Cs3Rb2Br2I3 (#139) | DFT (PBEsol) (remark: without LO-TO splitting) | highest-frequency Γ mode without LO–TO splitting: 87 cm^-1